DFT results

- Ni$_{3}$C (P6$_{3}$22): HSE06 average DOS within approximately ±0.2 eV of the Fermi level 0.382 states/eV per atom
- LaNiO2 (P4/mmm), at 15 GPa: r2SCAN average DOS within approximately ±0.2 eV of the Fermi level 0.130 states/eV per atom, electron spin polarization in an energy window around E$_{F}$ 50.25 %, highest spin moment of any atom 0.886 μ_B
- Cu$_{2}$Cd$_{3}$Ca$_{2}$ (C2/m): r2SCAN average DOS within approximately ±0.2 eV of the Fermi level 0.451 states/eV per atom
- Pt$_{2}$Si$_{3}$ (P6$_{3}$/mmc), at a pressure of 12 GPa: PBEsol average DOS within approximately ±0.2 eV of the Fermi level 0.256 states/eV per atom
- Al$_{5}$Rh$_{2}$Ti (Cm): PBEsol average DOS within approximately ±0.2 eV of the Fermi level 0.527 states/eV per atom
- TaTi$_{2}$C (P6$_{3}$/mmc): PBEsol average DOS within approximately ±0.2 eV of the Fermi level 0.921 states/eV per atom
- VTiSi (P4/nmm): LAK average DOS within approximately ±0.2 eV of the Fermi level 0.527 states/eV per atom
- A15 Nb3Al (Pm-3n), -1% uniaxial strain along [001]: r2SCAN average DOS within approximately ±0.2 eV of the Fermi level 1.416 states/eV per atom, total energy per atom referenced to zero strain -0.302 meV/atom, uniaxial stress (+ tensile, − compressive) -0.808 GPa
- Al$_{3}$CoTi$_{4}$ (Cm), -1% equibiaxial strain in (001): SOGGA11 average DOS within approximately ±0.2 eV of the Fermi level 1.000 states/eV per atom
- Mo$_{2}$W$_{3}$Ta$_{3}$ (Immm), uniaxial strain ε = -2.4% along [001]: HSE06 average DOS within approximately ±0.2 eV of the Fermi level 0.406 states/eV per atom, total energy per atom referenced to zero strain 8.172 meV/atom, uniaxial stress (+ tensile, − compressive) -7.027 GPa
- Ga$_{2}$B$_{2}$NP$_{3}$ (P3m1): PBEsol average DOS within approximately ±0.2 eV of the Fermi level 0.177 states/eV per atom
- AlCo$_{3}$Pt (Imm2), at the lattice parameters of PtCu$_{3}$Al: HISS average DOS within approximately ±0.2 eV of the Fermi level 0.250 states/eV per atom, electron spin polarization in an energy window around E$_{F}$ -6.56 %, highest spin moment of any atom 2.479 μ_B
- CuAg (P4/mmm), uniaxial strain ε = +2% along [100]: LAK average DOS within approximately ±0.2 eV of the Fermi level 0.269 states/eV per atom, average v$_{F}$ 12.70 10⁵ m/s
- BaGe2 (P-3m1), on the lattice of BaSi2: PBEsol average DOS within approximately ±0.2 eV of the Fermi level 0.167 states/eV per atom, average v$_{F}$ 5.348 10⁵ m/s
- Ti3TaTl2C2 (P3m1): r2SCAN average DOS within approximately ±0.2 eV of the Fermi level 0.365 states/eV per atom
- ZnAu$_{2}$Mg$_{3}$ (Cmmm): r2SCAN (remark: doubtful: the k-mesh, or the interpolation on it, may be too coarse) average DOS within approximately ±0.2 eV of the Fermi level 0.252 states/eV per atom
- CdO (Fm-3m), +1.6% biaxial strain in the (001) plane: PBEsol average DOS within approximately ±0.2 eV of the Fermi level 0.183 states/eV per atom, average v$_{F}$ 2.343 10⁵ m/s, total energy per atom referenced to zero strain 3.809 meV/atom, mean in-plane stress σ$_{∥}$ (positive = tensile) 2.956 GPa
- W$_{2}$V$_{5}$Ti (I4/mmm): WC average DOS within approximately ±0.2 eV of the Fermi level 1.550 states/eV per atom
- CoIrSi (P4/nmm): LDA average DOS within approximately ±0.2 eV of the Fermi level 1.153 states/eV per atom
- Ru$_{2}$MoNb$_{3}$ (P4/mmm), uniaxial strain ε = +1.5% along [001]: HSE06 (remark: doubtful: the k-mesh, or the interpolation on it, may be too coarse) average DOS within approximately ±0.2 eV of the Fermi level 0.402 states/eV per atom
- AlB4P5 (R3m): r2SCAN average DOS within approximately ±0.2 eV of the Fermi level 0.055 states/eV per atom
- Sc$_{8}$Si (I4/mmm): HSE12 (remark: doubtful: it relaxed to a cell whose proportions differ from the given one's by over 8%) average DOS within approximately ±0.2 eV of the Fermi level 1.081 states/eV per atom
- Sn$_{2}$Ag$_{3}$Cu$_{3}$Sb$_{2}$ (Pm): r2SCAN+SOC (remark: doubtful) average DOS within approximately ±0.2 eV of the Fermi level 0.386 states/eV per atom
- orthorhombic SnTi$_{3}$, -4.5% equibiaxial strain in (001): r2SCAN+D3(BJ) average DOS within approximately ±0.2 eV of the Fermi level 0.802 states/eV per atom, total energy per atom referenced to zero strain 66.31 meV/atom, mean in-plane stress σ$_{∥}$ (positive = tensile) -14.81 GPa